Calculated properties

RPBE gives a Si dangling bond (backed by three O) near the interface of SiO2 on Si(110) (4.3 Å into the amorphous SiO2 from interface 2, total charge 0, reaction: Si-H + H2O → Si-OH + H2) (remark: one path at one site in one model; may include a change elsewhere in the stack; not checked against measurements) a barrier height for the reverse reaction of 1.99 eV. rev-vdW-DF2//r2SCAN+rVV10 gives the reaction ZrCl4 → ZrCl3* + Cl* (dissociative adsorption) on bare α-quartz SiO2(0001), closed by siloxane bridges (1.44 nm² cell) (remark: r2SCAN+rVV10 missed its lab check on barriers; another bond may react more easily; may be largely strain) a backward energy barrier of -0.01 eV. HSE06-D3(BJ)//r2SCAN+rVV10 gives the etch step (*Si)GeCl3 + *Ge-Cl → *Si + *Ge + GeCl4(g) (GeCl4 leaving, with a neighbour's Cl; once the site has reacted with 2 Cl2) on (2×1) Si0.5Ge0.5(100) with one chlorine atom chemisorbed on each atom of the surface dimers (at the Ge that starts bonded to Cl at 2.18, Cl at 2.18, Cl at 2.19, Cl at 2.78 and Si at 2.53 Å, whose 2.53 Å bond breaks, 1.22 nm² cell) (remark: r2SCAN+rVV10 missed its lab check on barriers; a higher saddle may lie on the way; includes the strain of a crowded layer; may include the relief of strain in an etched pit; one random arrangement of the alloy; the saddle covers only a later part of the step; the saddle covers only part of the step) a reverse barrier height measured from the adsorbed product state of 0.83 eV. RPBE//r2SCAN+rVV10 predicts that the etch step (*Si)2(*SiH)Si(NH2) + HF(g) + HF(g) → (*Si)2(*SiH)SiF + HF(g) + NH3(g) (HF replacing NH2, with a second HF as the proton's relay) on Si(100)-(2×1) saturated with coadsorbed NH2 and H (one of each per dimer, NH2 in a same-side arrangement along the row) (lateral cell size: 1.18 nm²) (remark: r2SCAN+rVV10 missed its lab check on barriers; a higher saddle may lie on the way; the saddle covers only a later part of the step; the saddle covers only part of the step) has a reverse barrier height measured from the adsorbed product state of 0.19 eV.